Computed values

AlInTl2S4 [No. 31] by r²SCAN+rVV10 → E_form -0.81 eV atom⁻¹
Hf3InN2 [No. 194] by r²SCAN → E_form -1.37 eV atom⁻¹